Formula; System; Functional; Remark; Result
amorphous SiO2 with 4.1 OH per nm²; "reaction O-H* + Hf(OtBu)4 → O-Hf(OtBu)3* + tBuOH (Hf(OtBu)4 = tetrakis(tert-butoxo)hafnium) at a full inhibitor layer of trimethoxy(propyl)silane (bound by Si(nPr)(OMe)3 + H* → SiC5H13O2* + CH4O; 2.8 per nm²), less one molecule per cell,, 1.45 nm² cell"; rev-vdW-DF2//r²SCAN+rVV10; "not checked against measurements; crowded by its periodic images; one patch of a glass that a learned potential made; the slab has a lower form"; activation energy E_a referenced to the adsorbed state 1.92 eV
otherwise clean Ge(001)-2×1; reaction I* + H* → HI(g) (recombinative desorption) at facing atoms of two dimer rows (Ge-I and Ge-H), 2.56 nm² cell; r²SCAN+rVV10; "this method missed its lab check on barriers; no saddle was found"; activation energy barrier (E_a) 1.97 eV
Si(111), with one H on each top Si atom; etch step (*Si)GeBr3 + HCl(g) → *SiH + GeBr3Cl(g) (HCl breaking the last Ge-Si back bond), 1.15 nm² cell; r²SCAN+rVV10; this method missed its lab check on barriers; "forward barrier from the adsorbed state 2.47 eV; ΔE‡ measured from the separated reactants 2.23 eV; backward activation energy E_a,b (adsorbed products as reference) 2.28 eV; largest forward energy span between any two states of the reaction profile, including desorption 2.47 eV"
a-Si3N4 slab terminated by NH2 (4.3 nm⁻²) and NH (4.3 nm⁻²); reaction N-H* + WF6 → N-WF5* + HF, supercell area of 1.16 nm²; rev-vdW-DF2//r²SCAN+rVV10; "r2SCAN+rVV10 missed its lab check on barriers; its edge-sharing tetrahedra may be unusually reactive; one patch of a glass that a learned potential made; the adsorbed molecule has a nearly broken bond; the saddle may be that of another motion; the slab has a lower form"; activation energy E_a referenced to the adsorbed state 0.73 eV
otherwise H-covered Si(110); "reaction SnH3* → SnH* + H2(g) (elimination from an adsorbed fragment; the group's H leaves with one of its own H atoms) at two bonded surface atoms (Ge-SnH3 and Ge-H), 1.25 nm² cell"; ωB97M-V//r²SCAN+rVV10 with a CCSD(T) cluster correction; "not checked against measurements; a higher saddle may lie on the way; the surface rearranged as it relaxed"; "activation energy barrier (E_a) 1.50 eV; energy barrier of the reverse surface reaction, from adsorbed products 0.97 eV"
pristine (100) surface of TiN; "reaction [C5H7O2]* + Ru(tmm)(CO)3 → [C5H7O2]Ru(tmm)(CO)2* + CO (Ru(tmm)(CO)3 = tricarbonyl(trimethylenemethane)ruthenium) at a full inhibitor layer of acetylacetone (enol) (bound by Hacac → C5H7O2* + ½ H2; 3.4 per nm²), less one molecule per cell,, supercell area of 1.78 nm²"; optB88-vdW//r²SCAN+rVV10; "not checked against measurements; a structure isn't fully relaxed; from a constrained structure, not a true saddle; its electronic state is in doubt"; activation energy E_a referenced to the adsorbed state 2.35 eV
a-Al2O3 (7.2 OH/nm²); reaction O-H* + AlMe2(OiPr) → O-AlMe(OiPr)* + CH4 (AlMe2(OiPr) = isopropoxodimethylaluminium), supercell area of 1.11 nm²; r²SCAN+rVV10; "this method missed its lab check on barriers; includes a surface proton's move; one patch of a glass that a learned potential made; the slab has a lower form"; activation energy E_a referenced to the adsorbed state 0.77 eV
bare (111) surface of cubic bixbyite In2O3; etch step CH3F(g) → CH3 (on 1 O) + F (on 2 In) (CH3F breaking its C-F bond), in-plane cell area of 1.78 nm²; RPBE//r²SCAN+rVV10; not checked against measurements; "forward barrier from the adsorbed state 1.69 eV; ΔE‡ measured from the separated reactants 1.52 eV; energy barrier for the reverse reaction 2.85 eV"
bare W(110) slab; reaction benzotriazole → C6H4N3* + H* (by C-H scission), supercell area of 1.13 nm²; RPBE//r²SCAN+rVV10; r2SCAN+rVV10 missed its lab check on barriers; "activation energy E_a referenced to the adsorbed state 0.71 eV; transition-state energy referenced to the reactants at infinite separation -0.72 eV"
otherwise unpassivated GaAs(110) surface; reaction CH3* + H* → CH4(g) (recombinative desorption) at two bonded surface atoms (Ga-CH3 and As-H), surface supercell of 1.35 nm²; r²SCAN+rVV10; "this method missed its lab check on barriers; a higher saddle may lie on the way"; "activation energy barrier (E_a) 1.54 eV; energy barrier of the reverse surface reaction, from adsorbed products 1.87 eV"